Simulation summary

DFT (PBEsol) run on bcc Mo Σ5 (210)[001] symmetrical tilt grain boundary with Be impurity, solute coverage of one atom per 0.89 nm² (remark: only its sign in r2SCAN was checked against measurements) finished: Rice-Wang change in the work of separation per solute atom (negative if embrittling) (solute at its most stable site on either fracture surface) = -0.01 eV
RPBE run on Zn solute at the Σ9(114)[1-10] STGB in bcc W, solute coverage of one atom per 0.85 nm² (remark: only its sign in r2SCAN was checked against measurements) finished: Rice-Wang change in the work of separation per solute atom (negative if embrittling) (solute left where the cleavage finds it) = -1.49 eV
RPBE run on substitutional Ti on Ni sites at the NiAl(110)/TaN(0001) interface (WC-type TaN, Ta-terminated), A = 1.51 nm² per solute, coincidence lattice of 13:20 surface meshes, azimuthal rotation 16.1°, TaN strained by 1.5% and -0.6% (remark: the same calculation in r2SCAN missed its lab check; an idealized interface, with no sites tried inside the TaN; the conductor would break within itself first) finished: Rice-Wang change in the work of separation per solute atom (negative if embrittling) (solute on the NiAl fracture surface) = 0.30 eV
DFT (PBEsol) run on NiAl (CsCl prototype), Σ3 (111)[1-10] symmetric tilt grain boundary, Ta on Ni site, solute coverage of one atom per 0.57 nm² (remark: not checked against measurements; the fracture surfaces are metastable) finished: Rice-Wang change in the work of separation per solute atom (negative if embrittling) (solute at its most stable site on either fracture surface) = -0.77 eV
DFT (r2SCAN) run on P segregant at the Ti-terminated Cu(111)/TiN(111) coincidence interface, A = 0.66 nm² per solute, coincidence lattice of 4:3 surface meshes, azimuthal rotation 30°, TiN strained by -2.4% and -2.4% (remark: this method missed its lab check; an idealized interface, with no sites tried inside the TiN; the conductor would break within itself first) finished: Rice-Wang change in the work of separation per solute atom (negative if embrittling) (solute on the TiN fracture surface) = -1.20 eV, change in the work of separation per area (solute on the TiN fracture surface) = -0.29 J/m²
DFT (PBEsol) run on W substituting for Sc at the coincidence interface of Al3Sc(111) with Ru(0001), one solute atom per 0.87 nm², matched at 3:13 surface cells, rotated by 16.1°, Ru strained by 2.7% and 2.7% (remark: the same calculation in r2SCAN missed its lab check; an idealized interface, with no sites tried inside the Ru; the conductor would break within itself first) finished: Rice-Wang change in the work of separation per solute atom (negative if embrittling) (solute on the Al3Sc fracture surface) = 0.17 eV
RPBE run on interstitial N at the Si-terminated CoSi2(111)/Ti(0001) coincidence interface, 1 solute per 0.86 nm², 7:12 surface unit cell match, twist angle 10.9°, Ti strain -2.2% and -2.2% (remark: the same calculation in r2SCAN missed its lab check; an idealized interface, with no sites tried inside the Ti; the partner has distorted; the fracture surfaces are metastable; the interface was relaxed in a higher electronic state; the conductor would break within itself first) finished: Rice-Wang change in the work of separation per solute atom (negative if embrittling) (solute on the CoSi2 fracture surface) = 3.60 eV
DFT (r2SCAN) run on W substituting for Al at the Σ7 (321)[-111] symmetric tilt grain boundary in CsCl-type RuAl, one solute atom per 1.00 nm² (remark: not checked against measurements; the host has moments that may be an artifact) finished: Rice-Wang change in the work of separation per solute atom (negative if embrittling) (solute at its most stable site on either fracture surface) = -0.14 eV, change in the work of separation per area (solute at its most stable site on either fracture surface) = -0.02 J/m², free-surface segregation energy from a substitutional site in bulk RuAl (negative if bound) (solute at its most stable site on either fracture surface) = 0.06 eV
RPBE run on sigma-5 (310)[001] symmetric tilt grain boundary in fcc Ir with Zn impurity, solute coverage of one atom per 0.94 nm² (remark: only its sign in r2SCAN was checked against measurements) finished: Rice-Wang change in the work of separation per solute atom (negative if embrittling) (solute at its most stable site on either fracture surface) = -1.04 eV
DFT (PBEsol) run on Ge at the Mo(110)/TiN(111) coincidence interface with N-terminated TiN, A = 0.98 nm² per solute, coincidence lattice of 14:13 surface meshes, azimuthal rotation 0.8°, TiN strained by 0.2% and -2.7% (remark: the same calculation in r2SCAN missed its lab check; an idealized interface, with no sites tried inside the TiN; the fracture surfaces are metastable) finished: Rice-Wang change in the work of separation per solute atom (negative if embrittling) (solute on the Mo fracture surface) = -1.68 eV
DFT (r2SCAN) run on Bi at the coincidence boundary between Cu (111) and hexagonal wurtzite AlN (000-1) terminated by N, A = 0.72 nm² per solute, coincidence lattice of 13:9 surface meshes, azimuthal rotation 13.9°, AlN strained by -2.2% and -2.2% (remark: this method missed its lab check; an idealized interface, with no sites tried inside the AlN; the cell's two interfaces act on each other across the thin layer; may depend strongly on the coverage; the fracture surfaces are metastable; the conductor would break within itself first; includes a transfer of charge that parted faces wouldn't have) finished: Rice-Wang change in the work of separation per solute atom (negative if embrittling) (solute on the AlN fracture surface) = -3.45 eV, change in the work of separation per area (solute on the AlN fracture surface) = -0.77 J/m²
DFT (r2SCAN) run on Ru substitution for Si at the (011) TB of C54 TiSi2, A = 1.13 nm² per solute, unit cell set with c > b > a (remark: not checked against measurements; the fracture surfaces are metastable) finished: Rice-Wang change in the work of separation per solute atom (negative if embrittling) (solute at its most stable site on either fracture surface) = -1.00 eV, change in the work of separation per area (solute at its most stable site on either fracture surface) = -0.14 J/m², free-surface segregation energy from a substitutional site in bulk TiSi2 (negative if bound) (solute at its most stable site on either fracture surface) = -1.61 eV
RPBE run on S at the [0001] Σ13 (31-40) symmetric tilt grain boundary in hcp Ru, solute coverage of one atom per 0.83 nm² (remark: only its sign in r2SCAN was checked against measurements; the host has moments that may be an artifact) finished: Rice-Wang change in the work of separation per solute atom (negative if embrittling) (solute at its most stable site on either fracture surface) = -2.79 eV
DFT (r2SCAN) run on B substituting for Si at the coincidence interface of Si-terminated NiSi2(111) with N-terminated TiN(111), one solute atom per 0.88 nm², matched at 7:12 surface cells, rotated by 10.9°, TiN strained by -2.8% and -2.8% (remark: this method missed its lab check; an idealized interface, with no sites tried inside the TiN; the conductor would break within itself first; the fracture surfaces are metastable) finished: Rice-Wang change in the work of separation per solute atom (negative if embrittling) (solute on the NiSi2 fracture surface) = 0.01 eV, change in the work of separation per area (solute on the NiSi2 fracture surface) = 0.00 J/m²
DFT (PBEsol) run on interstitial F at the coincidence interface of tetragonal MoSi2(110) with TiN(001), one solute atom per 1.06 nm², matched at 6:12 surface cells, rotated by 1.7°, TiN strained by 2.7% and -3.8% (remark: the same calculation in r2SCAN missed its lab check; an idealized interface, with no sites tried inside the TiN) finished: Rice-Wang change in the work of separation per solute atom (negative if embrittling) (solute on the TiN fracture surface) = -2.76 eV
DFT (PBEsol) run on B at the coincidence interface of Cu(111) with Si-terminated 3C-SiC(111), one solute atom per 0.72 nm², matched at 13:9 surface cells, rotated by 13.9°, SiC strained by -1.4% and -1.4% (remark: the same calculation in r2SCAN missed its lab check; an idealized interface, with no sites tried inside the SiC; the conductor would break within itself first; includes a transfer of charge that parted faces wouldn't have) finished: Rice-Wang change in the work of separation per solute atom (negative if embrittling) (solute on the SiC fracture surface) = -1.44 eV
DFT (PBEsol) run on Cr at the Σ11 (113)[1-10] symmetric tilt grain boundary in fcc Rh, one solute atom per 0.84 nm² (remark: only its sign in r2SCAN was checked against measurements) finished: Rice-Wang change in the work of separation per solute atom (negative if embrittling) (solute at its most stable site on either fracture surface) = -0.08 eV
DFT (PBEsol) run on Ti substituting for Si at the (103)[010] symmetric tilt grain boundary in C11b WSi2, one solute atom per 1.00 nm² (remark: not checked against measurements) finished: Rice-Wang change in the work of separation per solute atom (negative if embrittling) (solute at its most stable site on either fracture surface) = 0.08 eV
RPBE run on antimony at the coincidence-lattice interface between Mo(110) and bcc Ta(110), 1 solute per 0.63 nm², 9:8 surface unit cell match, twist angle 19.5°, Ta strain 1.1% and 1.1% (remark: the same calculation in r2SCAN missed its lab check; an idealized interface, with no sites tried inside the Ta; an atom of the conductor has entered the other material) finished: Rice-Wang change in the work of separation per solute atom (negative if embrittling) (solute on the Ta fracture surface) = -3.30 eV
RPBE run on substitutional Cu on Ir sites at the IrAl(110)/O-terminated α-quartz SiO2(0001) coincidence interface, A = 1.27 nm² per solute, coincidence lattice of 10:6 surface meshes, azimuthal rotation 0°, SiO2 strained by 1.4% and -0.6% (remark: the same calculation in r2SCAN missed its lab check; an idealized interface, with no sites tried inside the SiO2; the partner has distorted; the conductor would break within itself first; the fracture surfaces are metastable; the bare oxygen-rich face may have a lower form) finished: Rice-Wang change in the work of separation per solute atom (negative if embrittling) (solute on the IrAl fracture surface) = 0.22 eV
RPBE run on Al substituting for Mo at the coincidence interface of tetragonal MoSi2(110) with β-Si3N4(0001), A = 0.53 nm² per solute, coincidence lattice of 3:1 surface meshes, azimuthal rotation 29.9°, Si3N4 strained by 3.1% and 2.8% (remark: the same calculation in r2SCAN missed its lab check; an idealized interface, with no sites tried inside the Si3N4; the fracture surfaces are metastable) finished: Rice-Wang change in the work of separation per solute atom (negative if embrittling) (solute on the MoSi2 fracture surface) = 0.11 eV
DFT (r2SCAN) run on sigma-5 (210)[001] symmetric tilt grain boundary in fcc Ag with O impurity, solute coverage of one atom per 0.75 nm² (remark: only its sign was checked against measurements) finished: Rice-Wang change in the work of separation per solute atom (negative if embrittling) (solute left where the cleavage finds it) = -0.30 eV, change in the work of separation per area (solute left where the cleavage finds it) = -0.06 J/m²
DFT (r2SCAN) run on S occupying Al sites at the coincidence-lattice interface of Al3Sc(111) against N-terminated TiN(111), A = 0.87 nm² per solute, coincidence lattice of 1:4 surface meshes, azimuthal rotation 0°, TiN strained by -3.4% and -3.4% (remark: this method missed its lab check; an idealized interface, with no sites tried inside the TiN; the conductor would break within itself first) finished: Rice-Wang change in the work of separation per solute atom (negative if embrittling) (solute on the TiN fracture surface) = 0.92 eV, change in the work of separation per area (solute on the TiN fracture surface) = 0.17 J/m²
DFT (PBEsol) run on RhAl (CsCl prototype), Σ3 (112)[1-10] symmetric tilt grain boundary, Sn on Al site, solute coverage of one atom per 0.87 nm² (remark: not checked against measurements) finished: Rice-Wang change in the work of separation per solute atom (negative if embrittling) (solute at its most stable site on either fracture surface) = -1.39 eV